With LDA, we obtain for antifluorite rubidium sulfide (at 4 GPa) a calculated smallest direct gap of 2.913 eV.
With PBE, we obtain for cubic dicalcium germanide a shear modulus (Hill average) of 23.68 GPa, a Young's modulus (Hill average) of 57.93 GPa, an elastic constant C11 of 79.22 GPa, an elastic constant C12 of 12.73 GPa and an elastic constant C44 of 18.81 GPa.